DFT results

freestanding (110)-oriented rutile TiO2 (P42/mnm) film 6 cation layers thick, 2×1 cell, bare, doped with 2 In for Ti and 1 O vacancy per 38 Å² cell, dopants in the middle layers
functional: r2SCAN+rVV10
remark: not checked against measurements
solution energy (taking up bixbyite In2O3 and giving off rutile TiO2): 1.401 eV per In
abs. change in face-to-face E_vac offset (doped vs. undoped): 0.23 eV